First-principles data

HfNbRh$_6$ in P4/mmm, neutral Hf antisite on the Nb site, 32-atom cell, from the pure elements; PET-OMat-S (machine-learned potential); ΔE$_f$ -0.91 eV
CaF2-type nickel disilicide, neutral vacancy on the Ni sublattice, 24-atom cell, Si-rich; WC; ΔE$_f$ 1.16 eV
Zn$_3$Ga$_3$Al in R$\bar{3}$, neutral He at an interstitial site, 28-atom cell, from the pure elements; r²SCAN+SOC (remark: doubtful: it includes the strain energy of another functional's geometry); ΔE$_f$ 1.88 eV
CaGeN in P4/nmm, neutral Ge antisite on the Ca site, 24-atom cell, from the pure elements; PET-OMAD-S (machine-learned potential); ΔE$_f$ 3.78 eV
RbTl$_3$I$_4$ in Cmmm, neutral O at an interstitial site, 32-atom cell, from the pure elements; SevenNet-l3i5 (machine-learned potential) (remark: doubtful); ΔE$_f$ 0.22 eV
Ca$_2$Ni$_4$InSb$_3$ in P$\bar{4}$m2, neutral vacancy on the Ni sublattice (site 1 of 3), 30-atom cell, from the pure elements; HSE06 (remark: doubtful: it includes the strain energy of another functional's geometry); ΔE$_f$ 0.61 eV
ThOsSi$_3$ in I4mm, neutral vacancy on the Os sublattice, 25-atom cell, from the pure elements; PBEsol; ΔE$_f$ 2.68 eV
La$_3$ScSn$_{12}$ in P4/mmm, neutral N at an interstitial site, 32-atom cell, from the pure elements; PBEsol; ΔE$_f$ 0.19 eV
BeZnTe$_2$ in P$\bar{4}$m2, neutral vacancy on the Be sublattice, 32-atom cell, from the pure elements; HSE06 (remark: doubtful: it includes the strain energy of another functional's geometry); ΔE$_f$ 2.79 eV
NpOSe in P4/nmm, neutral vacancy on the Se sublattice, 24-atom cell, from the pure elements; r2SCAN (remark: doubtful: it includes the strain energy of another functional's geometry); ΔE$_f$ 0.62 eV
MnTe2 in Cmcm, neutral Mn vacancy, 24-atom cell, Te-rich; rVV10; ΔE$_f$ 0.62 eV
La$_2$YLu$_3$O$_9$ in P3m1, neutral vacancy on the Y sublattice, 60-atom cell, from the pure elements; PET-OMat-S (machine-learned potential); ΔE$_f$ 11.89 eV